DFT results

* Ge4Se3S (P-1), Co on Ge's site, an ordered alloy, on the 2i site with 1 S + 2 Se neighbours at a mean 2.53 Å: r²SCAN+rVV10 (remark: this charge state isn't settled) distance from the Co atom to its nearest neighbour, S (charge -3) 2.41 Å, displacement of the Co atom from the lattice site (charge -3) 0.88 Å